Simulation summary

| crystal | symmetry | system | experiment | functional | remark | theoretical band gap [eV] |
|---|---|---|---|---|---|---|
| KNbO3 | P4mm | +1.8% shear strain between [110] and [001] | - | DFT (PBEsol) | - | 1.86 |
| CoC4N2H4Br2 | Cmmm | - | - | HSE06 hybrid DFT | - | 1.86 |
| ScHf2TaC4 (scandium hafnium tantalum carbide) | P2/m | - | - | r2SCAN meta-GGA | - | 0.00 |
| Nb3SnS5Se3 | P3m1 | - | - | TASK | - | 0.00 |
| C6H12N4O8Ge | P-1 | - | - | DFT (PBEsol) | - | 3.13 |
| ZnAl2SnN4 (zinc aluminum tin nitride) | I-42m | - | - | optPBE-vdW | - | 1.53 |
| InN (indium nitride) | P42/mnm | -1% (001) biaxial strain | unstrained InN (P63mc): band gap = 0.7 eV (300 K, direct) | AM05 | - | 0.00 |
| KH2OCl | Pmma | - | - | HSE06 hybrid DFT | - | 6.41 |
| ErZrCo2 intermetallic | Amm2 | - | - | HSE06 hybrid DFT | - | 0.00 |
| Mg4Mo3WN8 | Imm2 | -3% biaxial strain in the (001) plane | - | mBJ | - | 0.79 |
| PbHg3Te4 | P-43m | - | - | HSE06 hybrid DFT | - | 0.41 |
| Li2Y2SiS6 | Cc | - | - | HSE06 hybrid DFT | - | 3.44 |
| calcite-type FeBO3 | - | - | - | DFT (PBEsol) | - | 0.62 |
| ordered LaInO2I1.5Br0.5 | I4mm | - | - | HSE06+D3 | - | 1.47 |
| Co2Ni3Pt5Cu6 intermetallic | P1 | ordering with P1 symmetry, 59% of pairs unlike | - | HSE06 hybrid DFT | - | 0.00 |
| GeSi4C2 | R3m | +1% (0001) biaxial strain | - | r2SCAN meta-GGA | - | 0.00 |
| Nb2VPd12 | I4/m | - | - | r2SCAN meta-GGA | - | 0.00 |
| CeRu2As2 (cerium ruthenium arsenide) | I4/mmm | - | - | DFT (PBEsol) | - | 0.00 |
| ScSb | P63/mmc | started as wurtzite | - | HISS | - | 0.00 |
| Pd9CoSn2 intermetallic | P4/mmm | - | - | DFT (PBEsol) | - | 0.00 |
| Mn3Co2PtRu2 | Fmm2 | - | - | DFT (PBEsol) | not the ground state | 0.00 |
| C10H10CuN2S8 | P-1 | - | - | rVV10 | - | 0.00 |
| Be2Cd3SSe4 | I-4m2 | +1.5% (001) biaxial strain | - | OFR2 | - | 1.22 |
| SrCu2O2 (strontium copper oxide) | I41/amd | (100)-plane biaxial strain: +2%, cell clamped out of plane | SrCu2O2 (I41/amd): band gap = 3.2 eV (p-type) | HSE06 hybrid DFT | - | 3.23 |